Simulation summary

The (001) surface of orthorhombic YFeO3 in Pnma (ending in O over 2 O and Y, from the bulk band edges) was studied in hybrid DFT (HSE06), where its VBM depth below vacuum equals 6.07 eV.

Within r2SCAN+U, the (001) surface of Ba2MnTaO6 in I4/mmm (ending in half a plane of Ba over O) is found to have an out-of-plane displacement of outer barium atoms (positive away from the slab centre) of -0.35 Å.

Pt and Sr on each other's sites in MgCu2-type SrPt2 (charge: 0) was studied in DFT (r2SCAN), where its antisite pair formation energy (nearby sites) equals 4.29 eV.

Within DFT (r2SCAN), the (111) surface of YCo2Al10 in Cmcm (ending in YAl over Al and, on the other side, ending in 2 Al over Al) is found to have an average surface energy of the two slab faces of 1.52 J/m^2 and an average isotropic surface stress (positive = tensile) of 1.9 N/m.

Within DFT (r2SCAN), BiMnSnO6 in P42nm is found to have a net spin moment of 0.00 Bohr magnetons per atom.

A S monovacancy (VS) in rhombohedral NaErS2 in R-3m was studied in r2SCAN with HSE06 band edges (remark: further charges may be stable), where its FWHM at 300 K of the luminescence from hole capture by a centre of charge +1 equals 0.50 eV.

monoclinic Nb2IrTe6 in C2/m was studied in r2SCAN+rVV10, where its E_exf per unit area equals 31.2 meV/Å², its energy of exfoliation equals 129 meV/atom, its interlayer binding energy for an energetically more favourable stacking equals 32.0 meV/Å², its single-layer electronic density of states at the Fermi energy equals 0.56 per eV per atom and its monolayer work function equals 5.11 eV.

F at the Se position (FSe) in monoclinic AgBi2Se3Cl in P2_1/m (2e site at (0.69, 0.25, 0.59), most favorable growth conditions for the defect) was studied in r2SCAN+rVV10 with HSE06 band edges, where its ΔHf (EF = E_VBM + Eg/2) equals 0.46 eV.

Within r2SCAN with HSE06 band edges, P at the Si position (PSi) in y-Y2Si2O7 (2e site at (0.71, 0.25, 0.13), most favorable growth conditions for the defect) is found to have a charge-state +1 formation energy (EF at the VB maximum) of -3.36 eV, a charge-state 0 formation energy (EF at the VB maximum) of 2.29 eV and a charge-state -1 formation energy (EF at the VB maximum) of 6.17 eV.

CaNp2Cl8 in C2/m was studied in r2SCAN+rVV10, where its E_exf per unit area equals 12.3 meV/Å², its energy of exfoliation equals 55 meV/atom and its interlayer binding energy for an energetically more favourable stacking equals 12.5 meV/Å².

Within r2SCAN+U, a random alloy of Gd0.875Y0.125TiO3 in Pnma is found to have an average Y–O nearest-neighbor distance of 2.44 Å and an average Gd–O nearest-neighbor distance of 2.47 Å.

A K monovacancy (VK) in orthorhombic K3ErSi3O8(OH)2 in Pnma (Wyckoff 8d, x = 0.14, y = 0.02, z = 0.41) was studied in r2SCAN with HSE06 band edges (remark: further charges may be stable), where its zero-phonon transition energy for electron capture by the q = 0 defect equals 4.81 eV, its reorganisation energy λ for electron capture by a centre of charge 0 equals 1.57 eV, its mean energy of the phonons coupled to electron capture by a center of charge 0 equals 81 meV, its classical activation energy for non-radiative electron capture by a centre of charge 0 equals 1.67 eV, its emission peak energy for radiative electron capture in charge state 0 equals 3.24 eV and its PL band width W(300 K) for electron capture by the 0 state equals 0.87 eV.

The (0001) surface of CaZnSn in P63/mmc (ending in half a plane of Ca over ZnSn) was studied in DFT (r2SCAN), where its out-of-plane displacement of outer calcium atoms (positive away from the slab centre) equals -0.45 Å.

C at the O position (CO) in orthorhombic MgSeO3 in Pnma (Wyckoff 8d, x = 0.18, y = 0.08, z = 0.36) was studied in r2SCAN with HSE06 band edges, where its ZPL energy for hole capture by the -2 charge state equals 2.89 eV, its reorganization energy for hole capture by the q = -2 defect equals 1.28 eV, its ⟨ħω⟩ (h⁺ capture, initial q = -2) equals 33 meV, its Huang–Rhys factor (lower bound) for hole capture in the -2 charge state equals 39.0, its classical activation barrier to radiationless hole capture at a centre of charge -2 equals 0.50 eV and its Eem (radiative h⁺ capture, initial charge -2) equals 1.61 eV.

Interstitial Ge (Ge_i) in cubic antiperovskite Ca3GeO in Pm-3m (at the defect's most favorable μ limit) was studied in r2SCAN with HSE06 band edges (remark: further charges may be stable), where its ΔHf (EF = E_VBM + Eg/2) equals 2.25 eV.

Sr vacancy in SrY2O4 in Fd-3m was studied in r2SCAN with HSE06 band edges, where its unpaired electron count at charge +4 equals 0.00, its unpaired electron count at charge +3 equals 1, its unpaired electron count at charge +2 equals 0.00, its unpaired electron count at charge +1 equals 1, its unpaired electron count at charge 0 equals 0.00 and its unpaired electron count at charge -1 equals 1.